Calculated properties

silicon, hydrogen interstitial neighboring a selenium substitutional, charge 0, spin 1/2, about C3v symmetry, nucleus: Si with 4 Si at 2.35 to 2.36 Å, 3.86 Å from the atom with the most spin, mean of 3 alike by PBEsol on HSE06 geometries (remark: the cell is far too small for this state; the isotropic part lacks core polarization) → isotropic hyperfine interaction with the ²⁹Si nucleus -19.5 MHz, anisotropic ²⁹Si hyperfine constant b (A∥ = a + 2b) -0.52 MHz
3C-silicon carbide, cobalt replacing silicon, 3C polytype, charge 0, spin 1/2, about Cs symmetry, nucleus: Si with 4 C at 1.86 to 1.89 Å, 3.13 Å from the atom with the most spin by HSE06 (remark: the isotropic part lacks core polarization) → isotropic hyperfine interaction with the ²⁹Si nucleus -22.9 MHz, anisotropic ²⁹Si hyperfine constant b (A∥ = a + 2b) -1.70 MHz